Relaxed structures from a DFT study of the reaction N-Ta(NH2)(NMe2)3* + NH3 → N-Ta(NH2)2(NMe2)2* + HNMe2 (co-reactant's ligand exchange; following N-H* + Ta(NMe2)5 → N-Ta(NMe2)4* + HNMe2 and then N-Ta(NMe2)4* + NH3 → N-Ta(NH2)(NMe2)3* + HNMe2; the grafted Ta is bonded to one NH of the surface) on β-Si3N4(0001) with 6.0 NH2 and 6.0 NH per nm²

They can include metastable forms, forms that only their symmetry keeps from distorting, and reference structures, such as a clean host or a free molecule. Many lattices were held, and may come from another functional. Learned potentials proposed many of the starting structures, and made any amorphous part.

A slab (6 C, 64 H, 73 N, 45 Si and 1 Ta atoms), relaxed in r2SCAN+rVV10 with the first 60 atoms held:
189
Lattice="13.1581 0 0 -6.5791 11.3953 0 0 0 27.5" pbc="T T F"
H 10.907 0.976 6
H 6.859 1.361 6
H 1.971 1.461 6
H 4.328 4.775 6
H 0.28 5.159 6
H 8.55 5.26 6
H -2.251 8.573 6
H 6.859 8.958 6
H 1.971 9.058 6
H 4.546 1.866 6.36
H -0.657 2.727 6.36
H 9.268 3.005 6.359
H -2.033 5.664 6.36
H 5.922 6.525 6.36
H 2.69 6.803 6.359
H 4.546 9.463 6.36
H -0.657 10.323 6.36
H -3.89 10.602 6.359
N 8.772 0 7.197
Si 10.487 0.212 7.197
Si 7.731 1.378 7.197
Si 1.52 2.207 7.197
N -0.203 2.392 7.197
N 4.609 2.426 7.197
N 8.752 2.779 7.197
N 2.193 3.798 7.197
Si 3.908 4.011 7.197
Si 1.152 5.177 7.197
Si 8.099 6.006 7.197
N -1.97 6.225 7.197
N 6.376 6.19 7.197
N 2.173 6.577 7.197
N -4.386 7.597 7.197
Si -2.672 7.809 7.197
Si 7.731 8.975 7.197
Si 1.52 9.804 7.197
N -0.203 9.989 7.197
N 4.609 10.023 7.197
N -4.406 10.375 7.197
N 4.386 0 8.649
N 10.985 1.02 8.649
N 1.97 1.372 8.649
N 6.782 1.406 8.649
Si 5.059 1.591 8.649
Si -1.152 2.42 8.649
Si 9.251 3.586 8.649
N -2.193 3.798 8.649
N 4.406 4.818 8.649
N 0.203 5.205 8.649
N 8.549 5.171 8.649
Si -1.52 5.39 8.649
Si 5.427 6.218 8.649
Si 2.672 7.384 8.649
N 4.386 7.597 8.649
N -2.173 8.617 8.649
N 1.97 8.969 8.649
N 6.782 9.003 8.649
Si 5.059 9.188 8.649
Si -1.152 10.017 8.649
Si -3.908 11.183 8.649
Si 10.494 0.199 10.103
Si 7.741 1.39 10.101
Si 1.503 2.209 10.101
N -0.221 2.389 10.095
N 4.62 2.416 10.091
N 8.762 2.792 10.094
N 2.193 3.8 10.13
Si 3.914 3.998 10.1
Si 1.16 5.191 10.101
Si 8.085 6.005 10.103
N -1.962 6.209 10.095
N 6.359 6.19 10.097
N 2.18 6.595 10.098
N -4.387 7.596 10.132
Si -2.665 7.795 10.1
Si 7.738 8.986 10.101
Si 1.506 9.802 10.11
N -0.218 9.986 10.089
N 4.617 10.007 10.098
N -4.403 10.389 10.09
N 2.194 11.393 10.134
Si 5.082 1.582 11.544
Si -1.171 10.009 11.541
Si -3.908 11.205 11.542
N 4.384 0.003 11.617
N 10.992 0.991 11.561
N 1.947 1.377 11.553
N 6.801 1.425 11.555
Si -1.165 2.402 11.559
Si 9.247 3.601 11.557
N -2.192 3.795 11.644
N 4.413 4.797 11.559
N 0.219 5.22 11.556
N 8.527 5.174 11.559
Si -1.503 5.381 11.555
Si 5.414 6.206 11.556
Si 2.664 7.408 11.559
N 4.384 7.595 11.646
N -2.166 8.596 11.552
N 1.936 8.976 11.58
N 6.797 9.019 11.561
Si 5.075 9.181 11.559
N -0.156 2.426 12.937
N 4.555 2.431 12.924
N 8.763 2.72 12.937
N -2.018 6.245 12.935
N 6.419 6.224 12.94
N 2.186 6.515 12.941
N 4.558 10.035 12.947
N -0.182 10.06 12.919
N -4.376 10.324 12.923
Si 10.474 0.216 13.028
Si 7.726 1.365 13.023
Si 1.536 2.205 13.019
Si 3.901 4.002 13.01
Si 1.148 5.153 13.017
Si 8.116 6.01 13.023
Si -2.677 7.82 13.016
Si 7.745 8.973 13.01
Si 1.501 9.819 13.053
N 2.198 3.794 13.181
N -4.384 7.599 13.181
N 2.191 11.391 13.201
H 4.145 1.797 13.611
H 9.525 2.664 13.616
H -0.494 3.104 13.622
H -2.433 5.614 13.622
H 2.938 6.488 13.631
H 6.055 6.863 13.644
H -3.615 10.277 13.602
H -0.537 10.734 13.597
H 4.261 9.393 13.681
H 1.587 7.936 14.219
N 10.926 1.127 14.419
N 6.72 1.313 14.422
N 2.096 1.371 14.426
N 4.394 4.84 14.445
N 0.15 5.089 14.423
N 8.672 5.176 14.427
N -2.227 8.717 14.42
H 1.798 0.412 14.545
H 11.907 1.345 14.531
H 8.388 4.214 14.549
H 5.396 4.962 14.545
H -0.512 5.845 14.547
H -1.241 8.911 14.543
N 1.796 8.914 14.489
N 6.789 8.996 14.458
H 6.058 2.063 14.562
H 6.196 9.813 14.562
H 10.526 0.77 15.276
H 7.194 1.06 15.278
H 2.003 1.897 15.286
H 4.002 4.428 15.284
H 0.688 4.949 15.27
H 8.61 5.7 15.29
H 4.236 6.726 15.328
H -2.641 8.382 15.281
H 7.366 8.884 15.285
H 5.177 8.073 15.39
N 4.275 7.689 15.663
H -0.154 10.245 15.744
Ta 2.626 8.688 16.279
C -0.122 10.219 16.832
H -0.013 7.354 16.958
H 9.173 0.273 17.147
H 2.599 4.875 17.121
N 2.055 6.918 17.078
N 3.927 10.026 17.096
H 6.005 10.444 17.085
H 10.9 0.703 17.241
H 0.375 5.642 17.198
H -0.998 9.653 17.196
H -0.25 11.251 17.204
H 5.573 8.732 17.349
N 1.115 9.64 17.295
H 3.937 6.031 17.368
C 0.672 6.669 17.46
C 3.562 11.362 17.548
C 2.886 5.84 17.578
C 5.281 9.759 17.559
H 0.528 6.767 18.548
H 10.092 0.018 18.647
H 5.358 9.925 18.646
H 2.763 5.716 18.666
C 1.162 9.69 18.744
H 2.084 9.238 19.124
H 1.11 10.725 19.116
H 0.31 9.15 19.186

A slab (6 C, 64 H, 73 N, 45 Si and 1 Ta atoms), relaxed in r2SCAN+rVV10 with the first 60 atoms held:
189
Lattice="13.1581 0 0 -6.5791 11.3953 0 0 0 27.5" pbc="T T F"
H 10.907 0.976 6
H 6.859 1.361 6
H 1.971 1.461 6
H 4.328 4.775 6
H 0.28 5.159 6
H 8.55 5.26 6
H -2.251 8.573 6
H 6.859 8.958 6
H 1.971 9.058 6
H 4.546 1.866 6.36
H -0.657 2.727 6.36
H 9.268 3.005 6.359
H -2.033 5.664 6.36
H 5.922 6.525 6.36
H 2.69 6.803 6.359
H 4.546 9.463 6.36
H -0.657 10.323 6.36
H -3.89 10.602 6.359
N 8.772 0 7.197
Si 10.487 0.212 7.197
Si 7.731 1.378 7.197
Si 1.52 2.207 7.197
N -0.203 2.392 7.197
N 4.609 2.426 7.197
N 8.752 2.779 7.197
N 2.193 3.798 7.197
Si 3.908 4.011 7.197
Si 1.152 5.177 7.197
Si 8.099 6.006 7.197
N -1.97 6.225 7.197
N 6.376 6.19 7.197
N 2.173 6.577 7.197
N -4.386 7.597 7.197
Si -2.672 7.809 7.197
Si 7.731 8.975 7.197
Si 1.52 9.804 7.197
N -0.203 9.989 7.197
N 4.609 10.023 7.197
N -4.406 10.375 7.197
N 4.386 0 8.649
N 10.985 1.02 8.649
N 1.97 1.372 8.649
N 6.782 1.406 8.649
Si 5.059 1.591 8.649
Si -1.152 2.42 8.649
Si 9.251 3.586 8.649
N -2.193 3.798 8.649
N 4.406 4.818 8.649
N 0.203 5.205 8.649
N 8.549 5.171 8.649
Si -1.52 5.39 8.649
Si 5.427 6.218 8.649
Si 2.672 7.384 8.649
N 4.386 7.597 8.649
N -2.173 8.617 8.649
N 1.97 8.969 8.649
N 6.782 9.003 8.649
Si 5.059 9.188 8.649
Si -1.152 10.017 8.649
Si -3.908 11.183 8.649
Si 10.494 0.199 10.103
Si 7.741 1.384 10.097
Si 1.504 2.208 10.101
N -0.221 2.392 10.095
N 4.616 2.413 10.093
N 8.761 2.789 10.09
N 2.191 3.8 10.128
Si 3.913 3.997 10.099
Si 1.16 5.191 10.1
Si 8.085 6.011 10.098
N -1.963 6.211 10.094
N 6.36 6.192 10.095
N 2.183 6.594 10.1
N -4.386 7.599 10.129
Si -2.665 7.798 10.101
Si 7.737 8.988 10.102
Si 1.507 9.799 10.113
N -0.218 9.985 10.094
N 4.617 10.007 10.099
N -4.4 10.389 10.093
N 2.195 11.39 10.129
N 6.797 1.416 11.543
Si 9.245 3.606 11.544
N 4.385 0.001 11.637
N 10.987 1 11.557
N 1.951 1.374 11.552
Si 5.08 1.584 11.551
Si -1.165 2.404 11.558
N 4.411 4.799 11.551
N 0.215 5.224 11.553
N 8.536 5.18 11.55
Si -1.506 5.387 11.555
Si 5.415 6.204 11.556
Si 2.666 7.402 11.565
N -2.166 8.599 11.554
N 1.942 8.969 11.582
N 6.796 9.014 11.558
Si 5.076 9.185 11.563
Si -1.165 10.008 11.553
Si -3.911 11.199 11.552
N -2.194 3.798 11.651
N 4.386 7.596 11.659
N -0.157 2.423 12.939
N 4.581 2.448 12.935
N 8.731 2.734 12.919
N 6.423 6.213 12.938
N -2.021 6.25 12.939
N -0.171 10.033 12.936
N 4.574 10.063 12.942
N -4.401 10.326 12.934
Si 10.467 0.229 13.027
Si 7.717 1.36 13.01
Si 1.54 2.201 13.017
Si 3.903 4.009 13.008
Si 1.148 5.147 13.009
Si 8.118 6.01 13.012
N 2.187 6.514 12.957
Si -2.679 7.829 13.019
Si 7.729 8.966 13.019
Si 1.517 9.811 13.055
N 8.768 -0.001 13.172
N 2.198 3.791 13.166
N -4.384 7.598 13.179
H 4.188 1.816 13.633
H 9.44 2.792 13.643
H -0.456 3.155 13.59
H -2.461 5.616 13.608
H 2.985 6.387 13.589
H 6.087 6.898 13.616
H -3.649 10.29 13.623
H -0.526 10.699 13.623
H 4.28 9.452 13.701
H 1.862 7.928 14.263
N 6.763 1.274 14.426
N 2.106 1.379 14.426
N 4.323 4.923 14.404
N 0.121 5.041 14.395
N 8.671 5.172 14.426
N -2.24 8.732 14.425
N 6.744 8.892 14.432
N 10.947 1.025 14.478
H 11.831 1.517 14.49
H -0.584 5.76 14.49
N 1.907 8.932 14.497
H 1.778 0.434 14.577
H 8.273 4.257 14.594
H 5.294 5.152 14.563
H -1.257 8.922 14.572
H 6.093 9.637 14.644
H 6.114 2.002 14.681
H 10.251 1.453 15.07
H 7.225 0.833 15.212
H 2.049 1.927 15.275
H 3.843 4.677 15.258
H 0.613 4.891 15.267
H 8.635 5.735 15.267
H -2.683 8.414 15.277
H 7.223 8.581 15.267
H 4.846 7.701 15.615
H 0.239 7.177 15.878
H 4.282 10.927 15.909
Ta 2.265 9.224 16.428
N 4.069 10.083 16.446
H 4.865 6.231 16.608
C 4.659 7.31 16.614
H -0.537 10.546 16.832
H 6.356 0.892 16.949
C 0.002 7.312 16.935
H -1.088 7.451 17.021
N 1.51 11.066 17.024
H 8.528 1.745 17.051
N 3.294 7.559 17.053
H 4.834 9.865 17.072
H 5.401 7.762 17.3
C 0.095 11.298 17.307
H 9.895 0.669 17.455
H 0.247 6.372 17.461
N 0.708 8.452 17.477
C 8.821 0.809 17.56
H 3.128 5.639 17.921
C 3.032 6.703 18.195
H -0.106 11.295 18.389
H 8.597 0.961 18.63
H 2.036 6.864 18.596
C 0.322 8.698 18.846
H -0.742 8.973 18.919
H 3.757 6.88 19.009
H 0.917 9.507 19.278
H 0.458 7.805 19.479

A slab (6 C, 64 H, 73 N, 45 Si and 1 Ta atoms), relaxed in r2SCAN+rVV10 with the first 60 atoms held:
189
Lattice="13.1581 0 0 -6.5791 11.3953 0 0 0 27.5" pbc="T T F"
H 10.907 0.976 6
H 6.859 1.361 6
H 1.971 1.461 6
H 4.328 4.775 6
H 0.28 5.159 6
H 8.55 5.26 6
H -2.251 8.573 6
H 6.859 8.958 6
H 1.971 9.058 6
H 4.546 1.866 6.36
H -0.657 2.727 6.36
H 9.268 3.005 6.359
H -2.033 5.664 6.36
H 5.922 6.525 6.36
H 2.69 6.803 6.359
H 4.546 9.463 6.36
H -0.657 10.323 6.36
H -3.89 10.602 6.359
N 8.772 0 7.197
Si 10.487 0.212 7.197
Si 7.731 1.378 7.197
Si 1.52 2.207 7.197
N -0.203 2.392 7.197
N 4.609 2.426 7.197
N 8.752 2.779 7.197
N 2.193 3.798 7.197
Si 3.908 4.011 7.197
Si 1.152 5.177 7.197
Si 8.099 6.006 7.197
N -1.97 6.225 7.197
N 6.376 6.19 7.197
N 2.173 6.577 7.197
N -4.386 7.597 7.197
Si -2.672 7.809 7.197
Si 7.731 8.975 7.197
Si 1.52 9.804 7.197
N -0.203 9.989 7.197
N 4.609 10.023 7.197
N -4.406 10.375 7.197
N 4.386 0 8.649
N 10.985 1.02 8.649
N 1.97 1.372 8.649
N 6.782 1.406 8.649
Si 5.059 1.591 8.649
Si -1.152 2.42 8.649
Si 9.251 3.586 8.649
N -2.193 3.798 8.649
N 4.406 4.818 8.649
N 0.203 5.205 8.649
N 8.549 5.171 8.649
Si -1.52 5.39 8.649
Si 5.427 6.218 8.649
Si 2.672 7.384 8.649
N 4.386 7.597 8.649
N -2.173 8.617 8.649
N 1.97 8.969 8.649
N 6.782 9.003 8.649
Si 5.059 9.188 8.649
Si -1.152 10.017 8.649
Si -3.908 11.183 8.649
Si 10.491 0.198 10.101
Si 7.74 1.389 10.101
Si 1.505 2.209 10.099
N -0.218 2.389 10.092
N 4.619 2.416 10.093
N 8.764 2.789 10.091
N 2.192 3.8 10.129
Si 3.913 3.998 10.1
Si 1.161 5.192 10.099
Si 8.083 6.006 10.102
N -1.963 6.211 10.092
N 6.357 6.191 10.097
N 2.181 6.597 10.102
N 8.77 7.597 10.132
Si -2.666 7.796 10.099
Si 7.737 8.987 10.1
Si 1.505 9.8 10.115
N -0.219 9.986 10.094
N 4.613 10.005 10.097
N -4.401 10.389 10.092
N 2.193 11.391 10.133
N 0.218 5.224 11.55
Si -1.502 5.38 11.548
Si -1.173 10.011 11.547
Si -3.909 11.204 11.547
N 4.384 0.008 11.63
N 10.991 0.996 11.554
N 1.952 1.377 11.551
N 6.801 1.429 11.552
Si 5.083 1.591 11.553
Si -1.162 2.401 11.552
Si 9.253 3.6 11.55
N -2.187 3.794 11.636
N 4.405 4.802 11.555
N 8.53 5.171 11.553
Si 5.412 6.205 11.558
Si 2.656 7.404 11.573
N -2.169 8.598 11.552
N 1.931 8.973 11.593
N 6.793 9.019 11.555
Si 5.071 9.18 11.558
N 4.379 7.594 11.661
N -0.155 2.417 12.93
N 4.568 2.452 12.934
N 8.772 2.726 12.93
N -2.022 6.239 12.927
N 6.42 6.216 12.939
N 4.546 10.044 12.936
N -0.188 10.053 12.931
N -4.387 10.32 12.927
Si 10.469 0.23 13.022
Si 7.729 1.377 13.02
Si 1.538 2.205 13.014
Si 3.898 4.017 13.015
Si 1.138 5.15 13.014
Si 8.115 6.002 13.017
N 2.167 6.527 12.969
Si -2.684 7.81 13.006
Si 7.737 8.964 13.008
Si 1.496 9.828 13.058
N 8.766 0.002 13.18
N 2.194 3.796 13.176
N 8.77 7.592 13.173
H 4.177 1.818 13.63
H 9.52 2.677 13.624
H -0.495 3.102 13.608
H -2.446 5.605 13.606
H 2.955 6.416 13.615
H 6.085 6.898 13.62
H -3.632 10.28 13.613
H -0.545 10.725 13.611
H 4.19 9.419 13.653
N 10.93 1.113 14.429
N 6.754 1.331 14.423
N 2.1 1.373 14.421
N 4.33 4.927 14.419
N 0.113 5.035 14.395
N 8.677 5.173 14.424
H 1.716 7.975 14.36
N -2.212 8.686 14.418
N 6.751 8.921 14.421
H 1.788 0.419 14.548
H 11.918 1.328 14.497
H -1.211 8.821 14.506
N 1.821 8.983 14.548
H 6.11 2.083 14.616
H 8.38 4.216 14.56
H 5.311 5.128 14.56
H -0.554 5.775 14.563
H 6.112 9.691 14.57
H 0.576 4.748 15.245
H 10.609 0.625 15.262
H 7.196 0.944 15.251
H 2.022 1.903 15.28
H 3.88 4.628 15.274
H 8.624 5.708 15.281
H 4.361 8.125 15.259
H -2.6 8.32 15.279
H 7.252 8.69 15.269
H -0.917 10.149 15.869
H 0.981 6.583 16.299
C 4.496 7.893 16.315
H 5.416 0.413 16.378
H 4.917 6.88 16.381
Ta 1.864 9.358 16.509
H 5.258 8.584 16.72
C -0.751 10.84 16.692
N 3.247 7.979 17.039
N 3.329 10.68 16.955
N 0.665 10.953 17.024
H 9.762 0.275 17.098
H -0.622 6.529 17.057
C 0.431 6.815 17.211
H 4.23 10.414 17.333
N 0.541 8.223 17.533
H 7.205 1.604 17.574
H -1.344 10.494 17.552
C 7.403 0.61 18.009
H 0.83 6.176 18.018
H 8.403 0.612 18.442
H 3.786 6.461 18.399
C 3.43 7.503 18.393
H -1.22 8.271 18.702
H 6.686 0.489 18.839
C -0.148 8.514 18.769
H 4.185 8.099 18.936
H 2.497 7.556 18.955
H -0.043 9.566 19.035
H 0.258 7.913 19.601

A slab (6 C, 64 H, 73 N, 45 Si and 1 Ta atoms), relaxed in r2SCAN+rVV10 with the first 60 atoms held:
189
Lattice="13.1581 0 0 -6.5791 11.3953 0 0 0 27.5" pbc="T T F"
H 10.907 0.976 6
H 6.859 1.361 6
H 1.971 1.461 6
H 4.328 4.775 6
H 0.28 5.159 6
H 8.55 5.26 6
H -2.251 8.573 6
H 6.859 8.958 6
H 1.971 9.058 6
H 4.546 1.866 6.36
H -0.657 2.727 6.36
H 9.268 3.005 6.359
H -2.033 5.664 6.36
H 5.922 6.525 6.36
H 2.69 6.803 6.359
H 4.546 9.463 6.36
H -0.657 10.323 6.36
H -3.89 10.602 6.359
N 8.772 0 7.197
Si 10.487 0.212 7.197
Si 7.731 1.378 7.197
Si 1.52 2.207 7.197
N -0.203 2.392 7.197
N 4.609 2.426 7.197
N 8.752 2.779 7.197
N 2.193 3.798 7.197
Si 3.908 4.011 7.197
Si 1.152 5.177 7.197
Si 8.099 6.006 7.197
N -1.97 6.225 7.197
N 6.376 6.19 7.197
N 2.173 6.577 7.197
N -4.386 7.597 7.197
Si -2.672 7.809 7.197
Si 7.731 8.975 7.197
Si 1.52 9.804 7.197
N -0.203 9.989 7.197
N 4.609 10.023 7.197
N -4.406 10.375 7.197
N 4.386 0 8.649
N 10.985 1.02 8.649
N 1.97 1.372 8.649
N 6.782 1.406 8.649
Si 5.059 1.591 8.649
Si -1.152 2.42 8.649
Si 9.251 3.586 8.649
N -2.193 3.798 8.649
N 4.406 4.818 8.649
N 0.203 5.205 8.649
N 8.549 5.171 8.649
Si -1.52 5.39 8.649
Si 5.427 6.218 8.649
Si 2.672 7.384 8.649
N 4.386 7.597 8.649
N -2.173 8.617 8.649
N 1.97 8.969 8.649
N 6.782 9.003 8.649
Si 5.059 9.188 8.649
Si -1.152 10.017 8.649
Si -3.908 11.183 8.649
Si 10.491 0.198 10.101
Si 7.74 1.389 10.101
Si 1.505 2.209 10.099
N -0.218 2.388 10.092
N 4.618 2.416 10.093
N 8.764 2.789 10.091
N 2.192 3.8 10.128
Si 3.913 3.998 10.1
Si 1.161 5.192 10.099
Si 8.083 6.006 10.101
N -1.963 6.211 10.092
N 6.357 6.192 10.097
N 2.18 6.597 10.102
N 8.77 7.596 10.131
Si -2.666 7.796 10.099
Si 7.737 8.987 10.1
Si 1.505 9.8 10.115
N -0.219 9.986 10.094
N 4.613 10.005 10.097
N -4.4 10.389 10.092
N 2.193 11.391 10.133
N 0.218 5.224 11.55
Si -1.503 5.379 11.548
Si -1.173 10.011 11.547
Si -3.908 11.203 11.547
N 4.385 0.008 11.631
N 10.992 0.995 11.554
N 1.953 1.377 11.551
N 6.801 1.429 11.553
Si 5.084 1.591 11.554
Si -1.161 2.4 11.552
Si 9.253 3.6 11.55
N -2.187 3.794 11.636
N 4.405 4.802 11.555
N 8.529 5.171 11.553
Si 5.411 6.205 11.557
Si 2.656 7.404 11.572
N -2.168 8.598 11.552
N 1.931 8.973 11.594
N 6.793 9.019 11.555
Si 5.071 9.18 11.558
N 4.378 7.594 11.66
N -0.154 2.417 12.93
N 4.568 2.454 12.934
N 8.772 2.725 12.93
N -2.023 6.239 12.927
N 6.419 6.217 12.938
N 4.546 10.044 12.937
N -0.187 10.052 12.933
N -4.388 10.32 12.928
Si 10.469 0.23 13.021
Si 7.73 1.376 13.02
Si 1.539 2.206 13.014
Si 3.898 4.019 13.015
Si 1.138 5.151 13.014
Si 8.114 6.002 13.016
N 2.167 6.528 12.97
Si -2.686 7.81 13.006
Si 7.736 8.964 13.008
Si 1.498 9.827 13.06
N 8.766 0.002 13.18
N 2.194 3.797 13.176
N 8.769 7.592 13.173
H 4.175 1.819 13.63
H 9.521 2.675 13.623
H -0.493 3.104 13.606
H -2.449 5.605 13.606
H 2.955 6.416 13.614
H 6.085 6.901 13.618
H -3.632 10.278 13.613
H -0.543 10.728 13.61
H 4.189 9.418 13.653
N 10.932 1.114 14.427
N 6.753 1.329 14.423
N 2.102 1.373 14.421
N 4.33 4.931 14.418
N 0.111 5.034 14.394
N 8.675 5.172 14.423
H 1.716 7.976 14.365
N -2.213 8.687 14.416
N 6.748 8.92 14.42
H 1.79 0.419 14.547
H 11.918 1.332 14.492
H -1.213 8.826 14.5
H 6.107 2.079 14.615
H 8.38 4.213 14.553
H 5.31 5.135 14.558
H -0.559 5.773 14.558
N 1.825 8.984 14.552
H 6.109 9.69 14.568
H 0.574 4.751 15.246
H 10.614 0.626 15.261
H 7.192 0.94 15.251
H 2.024 1.903 15.279
H 3.882 4.631 15.275
H 8.607 5.703 15.282
H 4.378 8.123 15.307
H -2.596 8.317 15.278
H 7.25 8.692 15.269
H -0.928 10.151 15.869
H 0.991 6.611 16.266
H 5.403 0.414 16.382
C 4.507 7.913 16.369
H 4.93 6.901 16.458
Ta 1.864 9.368 16.512
C -0.762 10.841 16.693
H 5.267 8.614 16.763
N 3.318 10.708 16.947
H -0.598 6.519 17.048
N 0.653 10.956 17.024
H 9.741 0.302 17.083
N 3.253 8.01 17.081
C 0.452 6.823 17.19
H 4.218 10.451 17.335
N 0.539 8.229 17.526
H 7.197 1.605 17.582
H -1.354 10.492 17.553
C 7.389 0.608 18.014
H 0.877 6.181 17.982
H 8.387 0.605 18.453
H 3.802 6.544 18.494
C 3.429 7.579 18.453
H -1.228 8.261 18.687
H 6.666 0.486 18.838
C -0.155 8.499 18.764
H 2.487 7.633 19.001
H 4.166 8.205 18.985
H -0.05 9.546 19.049
H 0.244 7.883 19.587

A slab (6 C, 67 H, 74 N, 45 Si and 1 Ta atoms), relaxed in r2SCAN+rVV10 with the first 60 atoms held:
193
Lattice="13.1581 0 0 -6.5791 11.3953 0 0 0 27.5" pbc="T T F"
H 10.907 0.976 6
H 6.859 1.361 6
H 1.971 1.461 6
H 4.328 4.775 6
H 0.28 5.159 6
H 8.55 5.26 6
H -2.251 8.573 6
H 6.859 8.958 6
H 1.971 9.058 6
H 4.546 1.866 6.36
H -0.657 2.727 6.36
H 9.268 3.005 6.359
H -2.033 5.664 6.36
H 5.922 6.525 6.36
H 2.69 6.803 6.359
H 4.546 9.463 6.36
H -0.657 10.323 6.36
H -3.89 10.602 6.359
N 8.772 0 7.197
Si 10.487 0.212 7.197
Si 7.731 1.378 7.197
Si 1.52 2.207 7.197
N -0.203 2.392 7.197
N 4.609 2.426 7.197
N 8.752 2.779 7.197
N 2.193 3.798 7.197
Si 3.908 4.011 7.197
Si 1.152 5.177 7.197
Si 8.099 6.006 7.197
N -1.97 6.225 7.197
N 6.376 6.19 7.197
N 2.173 6.577 7.197
N -4.386 7.597 7.197
Si -2.672 7.809 7.197
Si 7.731 8.975 7.197
Si 1.52 9.804 7.197
N -0.203 9.989 7.197
N 4.609 10.023 7.197
N -4.406 10.375 7.197
N 4.386 0 8.649
N 10.985 1.02 8.649
N 1.97 1.372 8.649
N 6.782 1.406 8.649
Si 5.059 1.591 8.649
Si -1.152 2.42 8.649
Si 9.251 3.586 8.649
N -2.193 3.798 8.649
N 4.406 4.818 8.649
N 0.203 5.205 8.649
N 8.549 5.171 8.649
Si -1.52 5.39 8.649
Si 5.427 6.218 8.649
Si 2.672 7.384 8.649
N 4.386 7.597 8.649
N -2.173 8.617 8.649
N 1.97 8.969 8.649
N 6.782 9.003 8.649
Si 5.059 9.188 8.649
Si -1.152 10.017 8.649
Si -3.908 11.183 8.649
Si 10.492 0.197 10.099
Si 7.741 1.384 10.097
Si 1.505 2.209 10.099
N -0.22 2.39 10.093
N 4.615 2.413 10.091
N 8.762 2.789 10.09
N 2.191 3.801 10.127
Si 3.913 3.997 10.098
Si 1.161 5.193 10.098
Si 8.084 6.012 10.098
N -1.964 6.212 10.093
N 6.358 6.193 10.096
N 2.181 6.598 10.104
N -4.387 7.6 10.128
Si -2.666 7.798 10.101
Si 7.736 8.989 10.102
Si 1.507 9.797 10.12
N -0.218 9.983 10.096
N 4.615 10.005 10.098
N -4.401 10.388 10.092
N 2.194 11.388 10.128
N 1.954 1.373 11.548
N 6.797 1.419 11.541
Si 5.081 1.582 11.548
Si 9.248 3.608 11.54
N 0.215 5.224 11.548
N 8.538 5.183 11.549
Si -3.91 11.198 11.55
N 4.385 0 11.635
N 10.985 1 11.551
Si -1.164 2.401 11.555
N -2.191 3.798 11.649
N 4.409 4.799 11.55
Si -1.505 5.386 11.553
Si 5.412 6.204 11.556
Si 2.657 7.403 11.576
N -2.168 8.598 11.555
N 1.936 8.973 11.6
N 6.793 9.014 11.558
Si 5.072 9.182 11.562
Si -1.165 10.006 11.555
N 4.38 7.595 11.664
N -0.154 2.412 12.934
N 4.575 2.445 12.929
N 8.73 2.742 12.913
N -2.022 6.249 12.938
N 6.42 6.212 12.938
N -0.179 10.033 12.944
N 4.563 10.06 12.939
N -4.403 10.326 12.932
Si 10.458 0.229 13.016
Si 7.713 1.371 13.013
Si 1.542 2.198 13.012
Si 3.903 4.007 13.006
Si 1.144 5.141 13.005
Si 8.114 6.01 13.01
N 2.174 6.517 12.971
Si -2.682 7.827 13.018
Si 7.726 8.966 13.018
Si 1.509 9.819 13.08
N 8.761 0.01 13.166
N 2.199 3.789 13.161
N -4.387 7.597 13.179
H 4.183 1.813 13.627
H -0.452 3.145 13.584
H -2.461 5.614 13.606
H 2.97 6.389 13.605
H 6.083 6.893 13.62
H -3.65 10.288 13.621
H -0.55 10.685 13.634
H 9.406 2.842 13.661
H 4.24 9.442 13.681
N 6.773 1.319 14.427
N 2.109 1.381 14.425
N 4.327 4.912 14.406
N 0.098 4.981 14.37
N 8.662 5.173 14.429
H 1.931 7.993 14.358
N -2.246 8.729 14.425
N 6.74 8.902 14.432
N 10.973 0.996 14.472
H 11.883 1.44 14.454
H -0.6 5.702 14.492
H 1.782 0.438 14.585
H 8.238 4.271 14.609
H 5.299 5.138 14.563
H -1.26 8.893 14.588
N 1.899 9 14.563
H 6.109 9.667 14.632
H 6.085 2.014 14.661
H 10.307 1.527 15.014
H 7.126 0.762 15.201
H 0.58 4.789 15.239
H 2.061 1.937 15.27
H 3.845 4.667 15.26
H 8.634 5.746 15.264
H -2.708 8.421 15.271
H 7.219 8.598 15.27
H 4.492 7.894 15.416
H 0.536 6.912 15.802
H 3.948 10.96 15.817
H 4.784 6.468 16.422
C 4.413 7.502 16.431
H 5.516 0.513 16.461
H -1.094 7.041 16.48
Ta 1.97 9.29 16.553
H -1.075 10.145 16.582
N 3.632 10.418 16.627
C -0.018 7.051 16.728
N 3.05 7.561 16.925
N 0.812 11.025 16.918
C -0.643 11.05 17.006
H 7.431 1.742 17.136
H 5.105 8.099 17.057
H 8.971 0.91 17.449
H 0.169 6.168 17.367
N 0.362 8.292 17.358
H 4.195 10.703 17.418
C 7.888 0.833 17.561
H 3.085 5.62 17.769
H -0.994 11.15 18.048
C 2.91 6.673 18.052
H -1.441 8.413 18.447
H 1.913 6.742 18.489
H 7.636 0.858 18.642
C -0.349 8.462 18.595
H 3.645 6.892 18.853
N 2.489 9.558 18.933
H 3.469 9.328 19.067
H -0.132 9.429 19.052
H 2.343 10.517 19.235
H -0.106 7.666 19.328
H 1.952 8.952 19.544
